A neutral Hg vacancy in CdHgPI (Pmm2) (32-atom cell) was studied in DFT-LDA, where its net spin moment of the cell equals 2 μB and its largest spin moment on one atom equals 0.769 μB. A neutral Ti-on-Sr antisite defect in Mn1 O6 Sr2 Ti1 (Fm3̄m, no. 225) (40-atom host supercell, chemical potentials taken from the elemental phases) was studied in GGA-PBEsol (remark: not the ground state), where its defect formation energy equals 2.12 eV. Within PBE+U, Ta-site W in Li2 Nb1 O6 Ta1 (R3, no. 146) (site fraction 1/4) (remark: doubtful) is found to have a net spin moment of the cell of 0.333 μB and a largest spin moment on one atom of 0.138 μB. The (001) facet of body-centered tetragonal In (6.8 Å thick film) was studied in GGA-PBEsol, where its density of states within about 0.2 eV of the Fermi level equals 0.546 states/eV per atom.